{"formula": "added bromine atom in amorphous WSi2", "case": "mean of per-cell values, equilibrium occupation probability of 0.5 for the minimum-energy site, ideal gaseous Br2", "xc": "r2SCAN", "remark": "not checked against measurements; the glass itself settled at a site, which makes this unsure; a site's energy may be too low, if the glass itself settled; a most stable site has a host atom moved to another place, and a lower one may have been missed; a learned potential made the glass", "lg(p_gas/bar) at 25 °C": 62.2, "lg(p_gas/bar) at 100 °C": 51.6, "lg(p_gas/bar) at 400 °C": 32.8}
{"formula": "cobalt(2-1-10) surface", "sg": "P63/mmc, hexagonal", "case": "unreconstructed stepped surface, (10-10) terraces with closely spaced top two planes, edge termination second lowest in PBEsol energy, with 5-fold coordinated Co as its least coordinated atom", "xc": "LDA on rescaled PBEsol geometries", "remark": "not checked against measurements", "γ_surf [J m⁻²]": 3.7, "observed": "Co (phase not stated): mean surface energy 2.282 J/m² (high temperature, printed temperature unit doubtful)"}
{"formula": "the aqueous cleavage of the Ge-O bond of Ge(OH)3-OSiH3 (a cluster model of SiGe's oxide) by H3PO4", "case": "1 further explicit water, etchant at 1 mol/L, associative path", "xc": "ωB97M-V/SMD//B3LYP-D4", "remark": "this method missed its lab check; the change with temperature is unreliable", "maximum Gibbs energy rise from the reactants or any minimum to a later transition state at 80 °C [kJ mol⁻¹]": 54.5, "log10 of the Eyring rate constant per bond (s⁻¹) at 80 °C and 1 M etchant": 4.8, "maximum Gibbs energy rise from the reactants or any minimum to a later transition state at 160 °C [kJ mol⁻¹]": 72.7, "log10 of the Eyring rate constant per bond (s⁻¹) at 160 °C and 1 M etchant": 4.2}
{"formula": "the reaction Cu(hfac)(vtms)(g) + 2 Al(CH3CH(CH2)CH3)3(g) → CuAl2(s) + vtms(g) + 3/5 CF2CCHCCF(g) + 11/10 CH3CH(CH3)CH3(g) + 49/10 CH3C(CH2)CH3(g) + 2 CO(g) + 21/5 HF(g)", "case": "hfac: hexafluoroacetylacetonate, vtms: vinyltrimethylsilane, SiC5H12", "xc": "optB88-vdW//rev-vdW-DF2", "remark": "this method missed its lab check, putting depositions too far uphill", "electronic contribution to the reaction energy [eV]": 5.73, "reaction free energy at 200 °C with each gas at 1 bar [eV]": -3.21, "reaction free energy at 300 °C with each gas at 1 bar [eV]": -4.92, "reaction free energy at 400 °C with each gas at 1 bar [eV]": -6.63}